Simulation summary

Calculations on Pt2NiCu9 (#123) with PW91 (remark: doubtful) yield an average DOS within approximately ±0.4 eV of the Fermi level of 0.464 states/eV per atom.